Simulation summary

- tetragonal ordered Sn0.5Si0.25Ge0.25O2 (space group I-4m2): PBEsol elastic Debye temperature 559.1 K
- orthorhombic ordered Mg0.6Zn0.4Se0.4Te0.6 (space group Imm2): PBEsol elastic Debye temperature 206.9 K